Calculated properties

r2SCAN molecular dynamics predicts that the aluminum recoil atom in Al2O3 (corundum, PKA CN = 6 (O), N = 190 atoms, T = 0 K, impulse ~3° off [0001] and 46° off a PKA→ligand vector, impact parameter b = 0.1 Å for the Al atom 2.6 Å ahead) has a greatest kinetic energy of any other atom (after a recoil of 4.8 eV) of 0.8 eV, a greatest kinetic energy of any other atom (after a recoil of 8.29 eV) of 1.9 eV, a greatest kinetic energy of any other atom (after a recoil of 14.3 eV) of 4.6 eV, a greatest kinetic energy of any other atom (after a recoil of 17.2 eV) of 6.3 eV, a greatest kinetic energy of any other atom (after a recoil of 20.6 eV) of 8.7 eV and a greatest kinetic energy of any other atom (after a recoil of 24.8 eV) of 12.2 eV.

r2SCAN molecular dynamics predicts that a recoiling N atom in Si3N4 (β-Si3N4 structure, on a threefold axis, bonded to 3 Si, 182-atom cell at 0 K, kicked about 3° off [0001], 87° from pointing at a bonded neighbour, on a line that passes 0.1 Å from the N atom 2.9 Å ahead) has a greatest kinetic energy of any other atom (after a recoil of 11.9 eV) of 0.8 eV, a greatest kinetic energy of any other atom (after a recoil of 14.3 eV) of 2.3 eV, a greatest kinetic energy of any other atom (after a recoil of 15.7 eV) of 3.7 eV and a greatest kinetic energy of any other atom (after a recoil of 17.2 eV) of 5.1 eV.

r2SCAN molecular dynamics predicts that a recoiling Si atom in Si (space group Fd-3m) (bonded to 4 Si, 144-atom cell at 0 K, kicked along [-1 -0.32 -0.49], 54° from pointing at a bonded neighbour, on a line that passes 0.6 Å from the Si atom 4.5 Å ahead) has a greatest kinetic energy of any other atom (after a recoil of 6.91 eV) of 2.5 eV, a greatest kinetic energy of any other atom (after a recoil of 8.29 eV) of 2.2 eV, a greatest kinetic energy of any other atom (after a recoil of 9.95 eV) of 2.2 eV, a greatest kinetic energy of any other atom (after a recoil of 11.9 eV) of 3.2 eV, a greatest kinetic energy of any other atom (after a recoil of 14.3 eV) of 2.7 eV and a greatest kinetic energy of any other atom (after a recoil of 15.7 eV) of 2.1 eV.

r2SCAN molecular dynamics gives the oxygen recoil atom in MgO (space group No. 225) (primary knock-on atom with 6 bonds to magnesium, 0 K simulation cell of 184 atoms, launched roughly 3° off [110] and 44° from head-on toward a bonded neighbor, launch line passing 0.2 Å from the oxygen atom 3.0 Å ahead) a greatest kinetic energy of any other atom (after a recoil of 11.9 eV) of 1.6 eV, a greatest kinetic energy of any other atom (after a recoil of 17.2 eV) of 2.9 eV, a greatest kinetic energy of any other atom (after a recoil of 18.8 eV) of 3.1 eV and a greatest kinetic energy of any other atom (after a recoil of 20.6 eV) of 3.2 eV.

r2SCAN molecular dynamics predicts that a recoiling N atom in AlN (space group P63mc) (wurtzite structure, bonded to 4 Al, 192-atom cell at 0 K, kicked about 3° off the line of one of its bonds, towards that neighbour, 3° from pointing at a bonded neighbour, 71° from the c axis, on a line that passes 0.1 Å from the Al atom 1.9 Å ahead) has a greatest kinetic energy of any other atom (after a recoil of 11.9 eV) of 6.4 eV, a greatest kinetic energy of any other atom (after a recoil of 14.3 eV) of 8.1 eV, a greatest kinetic energy of any other atom (after a recoil of 17.2 eV) of 10.1 eV, a greatest kinetic energy of any other atom (after a recoil of 20.6 eV) of 12.5 eV, a greatest kinetic energy of any other atom (after a recoil of 24.8 eV) of 15.6 eV and a greatest kinetic energy of any other atom (after a recoil of 29.7 eV) of 19.3 eV.

r2SCAN molecular dynamics predicts that the oxygen recoil atom in HfO2 (monoclinic baddeleyite structure, axes a < b < c, β = 99°, bonded to 3 Hf, 192-atom cell at 0 K, kicked along [-1 -0.35 0.36], 68° from pointing at a bonded neighbour, on a line that passes 0.8 Å from the Hf atom 3.5 Å ahead) has a greatest kinetic energy of any other atom (after a recoil of 32.6 eV) of 3.8 eV and a greatest kinetic energy of any other atom (after a recoil of 35.7 eV) of 5.2 eV.